| compound | symmetry | case | functional | remark | result |
|---|---|---|---|---|---|
| amorphous GaZnO_x (Ga/Zn = 1/5) | - | O atom (bonded to 1 Ga and 2 Zn; 3.34 Å from the defect) (the higher in coupling of 2 such) at interstitial H (charge +1; as a hydroxyl; nearest metals Zn at 2.4 Å, Ga at 2.5 Å, Zn at 2.6 Å, Zn at 2.6 Å and Zn at 2.8 Å) | LAK on r2SCAN geometries | such values missed their lab check; a learned potential made the glass; includes a lasting rearrangement of the glass | quadrupole coupling C_Q of ¹⁷O 4.61 MHz |
| Sr adatom on free-standing 1L 1H-MoSe2 with a V_Mo + 3V_Se defect complex of adjacent sites, cut from the upper face | - | in its adsorbed configuration, reached from the upper face | r2SCAN+rVV10 | this method missed its lab check | height above the sheet's mid-plane 2.64 Å |
| Si2H6 adsorbed on Si(111)-(1×1)-Cl with monolayer Cl termination of the top Si atoms | - | not dissociated, surface concentration 0.87E14 cm-2 | r2SCAN+rVV10 | at best metastable, as a reacted form is lower in r2SCAN+rVV10 | deformation energy of the surface 0.00 eV; deformation energy of the adsorbate 0.01 eV; interaction energy of the deformed adsorbate and surface -0.21 eV; nonlocal dispersion term of the adsorption energy -0.16 eV |
| a free-standing (111) film of 10 cation layers cut from polar orthorhombic (Pca21) ZrO2 | - | polar axis c, with 4 H2O taken up on each face and 1 × (H⁺ taken off on the positive face and H⁺ added on the negative face) per 46 Å² cell | PBEsol on r2SCAN+rVV10 geometries | not checked against measurements; the bare film is only metastable | energy change from the bare film (per cell, taking up H2O, negative if favorable) -10.492 eV |
| amorphous GaZnO_x (Ga/Zn = 5/1) | - | O atom (bonded to 3 Ga; 3.38 Å from the defect) at interstitial H (charge -1; as a hydroxyl; nearest metals Ga at 2.4 Å, Ga at 2.5 Å, Ga at 2.6 Å, Ga at 2.6 Å and Ga at 2.9 Å) | r²SCAN | not checked against measurements; a learned potential made the glass; metals trap two of the electrons; includes a lasting rearrangement of the glass; without the cell's charged background, about 0.2 eV higher per unit of positive charge; with the core hole its sign may differ | initial-state O 1s binding-energy shift (relative to its element's mean in the defect-free film) 0.08 eV; initial-state O 1s binding-energy shift (relative to the same atom without the defect) 0.10 eV |
| yttrium aluminum garnet (Al5Y3O12) | - | Cd replacing Al, at the 16a Wyckoff position with 6 O nearest neighbours, average distance 1.92 Å | HSE | a lower state may be missing; not checked against measurements | emission width at 300 K (electron capture at charge 0) 0.62 eV |
| *N2H4 → *NH2NH + *H on CH2CHCHCH2*-precovered Ru(0001), 2.0 CH2CHCHCH2* nm⁻² | - | supercell area of 1.02 nm² | r2SCAN+rVV10//rev-vdW-DF2 | not checked against measurements | reaction energy (each species adsorbed separately) -0.89 eV |
| reaction H2* → 2 H* on Al/Rh-terminated RhAl(110) precovered with 3.0 N(CH3)2 per nm² | - | supercell area of 1.01 nm² | optB88-vdW//rev-vdW-DF2 | not checked against measurements; it may split as it lands | reaction energy (each species adsorbed separately) -0.70 eV |
| non-crystalline In–Ga–Zn oxide with [In]:[Ga]:[Zn] = 10:1:1 | - | O atom (bonded to 3 In; 1.71 Å from the defect) at interstitial H (charge -1; as a hydroxyl; nearest metals Ga at 2.5 Å, In at 2.7 Å, In at 2.9 Å, In at 2.9 Å and In at 2.9 Å) | r²SCAN | not checked against measurements; a learned potential made the glass; metals trap two of the electrons, and in HSE06 such forms are almost never as stable as charge +1; without the cell's charged background, about 0.2 eV higher per unit of positive charge; with the core hole its sign may differ | initial-state O 1s binding-energy shift (relative to its element's mean in the defect-free film) -0.11 eV; initial-state O 1s binding-energy shift (relative to the same atom without the defect) 0.34 eV |
| non-crystalline In–Ga–Zn oxide with [In]:[Ga]:[Zn] = 2:3:1 | - | O atom (of those within 4 Å) whose 1s level changes most at an O vacancy holding one H (charge -1; with two electrons trapped on metals) | LAK ΔSCF on r2SCAN geometries | not checked against measurements; a learned potential made the glass; without the cell's charged background, about 0.2 eV higher per unit of positive charge; some sites may ionize in a larger cell; some sites aren't minima in HSE06; some sites include a lasting rearrangement of the glass; most sites are probably less stable than at charge +1 | core-level O 1s binding-energy shift (relative to its element's mean in the defect-free film, mean over 30 sites) -0.32 eV; core-level O 1s binding-energy shift (relative to its element's mean in the defect-free film, lowest of 30 sites) -1.27 eV; core-level O 1s binding-energy shift (relative to its element's mean in the defect-free film, highest of 30 sites) 0.83 eV; core-level O 1s binding-energy shift (relative to its element's mean in the defect-free film, mean over the 4 sites where it's bonded to 2 In and 1 Ga) -0.35 eV; core-level O 1s binding-energy shift (relative to its element's mean in the defect-free film, mean over the 3 sites where it's bonded to 2 In and 2 Ga) 0.30 eV; core-level O 1s binding-energy shift (relative to its element's mean in the defect-free film, mean over the 6 sites where it's bonded to 2 In, 1 Ga and 1 Zn) -0.34 eV |
| the gas-phase protolysis RuF5 + HN(CH3)2 → Ru(N(CH3)2)F4 + HF | - | - | transition-state theory with Eckart tunneling on r2SCAN-D4//ωB97X-D3(BJ) | the same calculation in ωB97M-V missed its lab check on rates; in ωB97M-V at 300 °C it's limited by collisions, so only an upper bound; needs a change of spin, so may be far slower; overstated, as the saddle lies below the reactants | log10 of the rate constant in cm³ molecule⁻¹ s⁻¹ (100 °C, quartet path, high-pressure limit) -9.4; log10 of the rate constant in cm³ molecule⁻¹ s⁻¹ (200 °C, quartet path, high-pressure limit) -9.4; log10 of the rate constant in cm³ molecule⁻¹ s⁻¹ (300 °C, quartet path, high-pressure limit) -9.3; log10 of the rate constant in cm³ molecule⁻¹ s⁻¹ (400 °C, quartet path, high-pressure limit) -9.3 |
| c-BN | - | B on the N site, total magnetic moment 0 μB for q = +4 and 1 μB for q = +3 | r²SCAN | one charge is never the lowest (negative U); an unsure charge correction; such energies were too low in their lab check | vertical emission energy if radiative (electron capture at charge +4) 3.23 eV; vertical photoionization energy (hole release from charge +4) 1.77 eV |
| Bi_Cu at the fcc Cu Σ9 (221)[1-10] symmetric tilt grain boundary | - | Bi boundary coverage Γ = 1/(0.39 nm²), extension normal to the boundary at 0 K with the in-plane lattice clamped, bicrystal with 80 sites, least width 5.1 Å and 12 Å between adjacent boundaries | GGA-PBEsol | not checked against measurements; a rearranged structure's, as it gave way in part first, so it may depend much on the loading steps; usually a few % past an instability | ideal tensile strength (the highest normal stress) 15.2 GPa |
| bare (110)-oriented Mo | - | loss peak (mostly the scissor of CH2 bonded to C and three Mo) in the infrared difference spectrum (after less before, reacting groups only, field normal to the surface, 20 cm-1 line width) of the step Et* → CH2=CH2* + H* (earlier: Et is adsorbed alone), 1.1 nm² surface cell | r2SCAN+rVV10 | such values missed their lab check in r2SCAN+rVV10; the product may have lower forms | harmonic wavenumber 1313 cm-1 |
| α-quartz SiO2 | - | complex of S replacing O and Zr replacing Si, net magnetization 1 μB (q = +3), 0 μB (q = +2), metastable geometry for q = +2 | DD-r2SCAN | it has rearranged away from the named sites; an unsure charge correction; one vibration describes it poorly; such barriers missed their lab check, and real ones can be far lower | classical capture barrier from the configuration-coordinate curves (hole capture at charge +2) 0.20 eV; Marcus capture barrier (hole capture at charge +2) 0.13 eV |
| non-crystalline In–Ga–Zn oxide with [In]:[Ga]:[Zn] = 1:4:1 | - | O atom (bonded to 3 Ga; 2.86 Å from the defect) at interstitial H (charge -1; as H on metal; nearest metals Ga at 1.6 Å, Zn at 1.8 Å, Ga at 2.8 Å, Ga at 2.9 Å and Ga at 3.0 Å) | r²SCAN | not checked against measurements; a learned potential made the glass; usually not the lowest form at this charge; without the cell's charged background, about 0.2 eV higher per unit of positive charge; with the core hole its sign may differ | initial-state O 1s binding-energy shift (relative to its element's mean in the defect-free film) 0.40 eV; initial-state O 1s binding-energy shift (relative to the same atom without the defect) -0.24 eV |
| Ir(111) (clean surface) | - | ordered monolayer of the thiol C6H6S (R-SH → RS* + ½ H2, R = phenyl), Γ = 3.93 molecules nm⁻², 2/cell | rev-vdW-DF2 | - | mean number of bonds to the surface 3 per molecule; mean bond length from the molecule's S to the surface's Ir 2.54 Å |
| wurtzite GaN | P63mc | complex of P replacing N and a vacant N site, charge 0, Cs symmetry, local vibrational mode: the highest of 3, mainly a stretch of Ga-P, in a phonon gap | r²SCAN | - | share of the mode's kinetic energy (on the defect's P) 0.74; share of the mode's kinetic energy (on a Ga 2.21 Å from the defect's P) 0.17; share of the mode's kinetic energy (on a Ga 2.26 Å from the defect's P) 0.04; angle of the motion from the c axis (for the defect's P) 52 degrees |
| monoclinic Ga2O3 | - | complex of Hf replacing Ga and a vacant Ga site, Ga sites: CN = 4 to O, d_avg = 1.84 Å, and CN = 4 to O, d_avg = 1.84 Å, M = 2 μB (q = 0), 1 μB (q = -1) | HISS | it has rearranged away from the named sites; one charge is never the lowest (negative U); from an extrapolated curve; such barriers missed their lab check, and real ones can be far lower | classical capture barrier from the configuration-coordinate curves (electron capture at charge 0) 0.36 eV |
| the gas-phase dissociation VO(OEt)3 → VO(OEt)2 + OEt | - | - | r2SCAN-D4//ωB97X-D3(BJ) | not checked against measurements; a structure keeps a stray imaginary mode | bond dissociation energy at 0 K 3.77 eV |
| gaseous InF(OH) | - | name: fluoro(hydroxo)indium | binary-encounter-Bethe (BEB) theory on G0W0 levels//ωB97X-D3(BJ) | this method missed its lab check | peak total electron-impact ionization cross section 7.61 Å² |
| 4H-SiC | - | complex of Sc replacing Si and a C self-interstitial, 4H polytype, charge +1, on the Si site with 4 C at 1.88 to 1.89 Å and the C site with 4 Si at 1.89 Å, atom: Si with 4 C at 1.84 to 1.88 Å, 2.6 Å from the defect | PBEsol ΔSCF on r2SCAN geometries | such values missed their lab check; the frozen core may make Si's shifts 10 to 20% too large | core-level Si 2p binding-energy shift (relative to the same site in the perfect crystal) 0.67 eV; core-level Si 2p binding-energy shift (relative to the mean over Si's sites in the perfect crystal) 0.69 eV |
| bare (110)-oriented Ta | - | band of the bend of CH bonded to two C and two Ta (mixed with the C-C stretch of CH bonded to two C and Ta; the highest in wavenumber of 9 such; one mode per cell) at the reacting site after the step RuCp2 → Ru(C5H5)* + C5H5*, 1.2 nm² surface cell | GGA-PBEsol | such values missed their lab check in r2SCAN+rVV10; the product may have lower forms | harmonic wavenumber 1275 cm-1 |
| [Rh(H2O)6]^3+ + C3H3N2^- <=> [Rh(C3H4N2)(OH)(H2O)4]^2+ + H2O (aqueous) | - | ligand, in any protonation state: imidazole | ωB97M-V/SMD//B3LYP-D4 with no outer waters | this method missed its lab check; the method's mean absolute error on like measurements is 9.3 log units | log10 of the binding constant at 25 °C 34.7; standard Gibbs energy of reaction at 25 °C -198.1 kJ/mol |
| amorphous Al2O3 on amorphous In3GaZn2O8 | - | O atom (bonded to 3 Al at 1.76 to 1.91 Å; 2.7 Å from the defect's centre; 4.2 Å into the amorphous Al2O3 from the interface) at an O vacancy with added F (charge +1; 1.8 Å into the amorphous Al2O3 from the interface) in a stack | r2SCAN ΔSCF on HSE06 geometries | atoms' shifts narrowly missed their lab check; one small model of the interface; includes a wider rearrangement of the stack | core-level O 1s binding-energy shift (relative to the mean line inside the amorphous Al2O3 without the defect) 0.67 eV |
| 3C-GaP | - | vacant Ga site, total magnetic moment 1 μB for q = -2 and 0 μB for q = -3 | HISS + one-dimensional multiphonon theory with HSE06 coupling | from an extrapolated curve; other routes probably dominate; such values missed their lab check badly, and real capture can be far faster | direct multiphonon capture cross-section at 300 K (electron capture at charge -2) 4.8e-24 cm² |
| SiMe3(NHSiMe3) adsorbed on Si0.5Ge0.5(100)-(2×1), with one Cl on each dimer atom | - | not dissociated, surface concentration 0.82E14 cm-2 | HSE06-D3//r2SCAN+rVV10 | not checked against measurements; one random arrangement of the alloy | adsorption energy (negative if bound) -0.57 eV |
| the reaction Co(CH3N(CH2)CH2CH2N(CH3)CH3)* → Co* + CH3N(CH2)CH2CH2N(CH3)CH3* on Al/Co-terminated CoAl(110) precovered with 4.4 AlCl per nm² | - | 0.91 nm² cell | r2SCAN+rVV10//rev-vdW-DF2 | this method puts whole depositions too far uphill; the energy of spin polarization is rev-vdW-DF2's; the slab's lower magnetic state isn't used | reaction energy (each species adsorbed separately) 0.48 eV |
| beta-Si3N4 | - | complex of Mg replacing Si and P replacing Si, charge +1, spin 1, about C1 symmetry, nucleus: Si with 4 N at 1.71 to 1.74 Å, 1.74 Å from the atom with the most spin | PBEsol on HSE06 geometries | the isotropic part lacks core polarization | isotropic ²⁹Si hyperfine coupling a 9.85 MHz; axial ²⁹Si hyperfine coupling b (A∥ = a + 2b) 0.18 MHz |
| SiO2 on Si(001) under 1.5% biaxial compression | - | O atom (bonded to 2 Si at 1.55 to 1.70 Å with an angle of 173°; 3.2 Å from the defect's centre; 5.7 Å into the amorphous SiO2 from the interface) at interstitial H (charge -1; 5.1 Å into the amorphous SiO2 from the interface) in a stack | PBEsol ΔSCF on HSE06 geometries | atoms' shifts narrowly missed their lab check; one small model of the interface | core-level O 1s binding-energy shift (relative to the same atom without the defect) -2.20 eV; initial-state part of the O 1s shift (relative to the same atom without the defect) -2.05 eV; final-state (screening) part of the O 1s shift (relative to the same atom without the defect) -0.15 eV |
| non-crystalline In–Ga–Zn oxide with [In]:[Ga]:[Zn] = 1:1:4 | - | H atom (neighbours Zn at 1.65 Å (which has 3 O), Zn at 1.66 Å (3 O); nearest O at 2.94 and 2.99 Å) at an O vacancy holding one H (charge +1; as H on metal; the missing O was bonded to 1 In and 2 Zn; nearest metals Zn at 1.7 Å, Zn at 1.7 Å, Zn at 2.8 Å, In at 3.0 Å and In at 3.3 Å) | r²SCAN | such values missed their lab check, which had only other elements; a learned potential made the glass; includes a lasting rearrangement of the glass | quadrupole coupling C_Q of ²H -0.046 MHz; field-gradient asymmetry η 0.88 |
| rutile SnO2 | P42/mnm | Pd replacing Sn, minimum-energy configuration at every charge state | DD-r2SCAN | not checked against measurements | relaxation volume (charge -1, Fermi level at the valence band top) 0.1 Å³; relaxation volume (charge -1, Fermi level at the conduction band bottom) -8.5 Å³ |